DFT results

Experimentally, Cu2ZnSnS4 (I-4) has an ionisation energy of 5.28 eV (single crystal, XPS). HSE predicts that kesterite-type Cu2ZnSnS4 (110) (top layer S, then CuZn, from the bulk band edges) has an E_vac − E_VBM of 6.42 eV.
HSE predicts that the (001) surface of BaZnOS [Cmcm] (ending in half a plane of BaZnS over O, from the bulk band edges) has an E_vac − E_VBM of 4.64 eV.